Calculations on boundary diffusion of W in hcp Ru along the (10-11)[1-210] symmetric tilt boundary with PBEsol (remark: the same calculation in r2SCAN missed its lab check) yield a segregation energy from the energetically most favorable site in bulk ruthenium (negative if exothermic) of -0.24 eV.
Calculations on O diffusion along the coincidence interface of Ru(0001) with O-terminated α-quartz SiO2(0001) (domain-matched at 13:4 surface unit cells, 13.9° twist, SiO2 carrying strains of -0.9% and -0.9%) with PBEsol (remark: the same calculation in r2SCAN missed its lab check; an idealized interface; some host atoms leave their sites in the lowest form) yield a segregation energy from the energetically most favorable site in bulk ruthenium (negative if exothermic) of -3.62 eV.
Calculations on N diffusion along the coincidence interface of Ru(0001) with N-terminated TiN(111) (domain-matched at 16:13 surface unit cells, 13.9° twist, TiN carrying strains of 0.3% and 0.3%) with PBEsol (remark: the same calculation in r2SCAN missed its lab check; an idealized interface; some host atoms leave their sites in the lowest form) yield a segregation energy from the energetically most favorable site in bulk ruthenium (negative if exothermic) of -0.95 eV.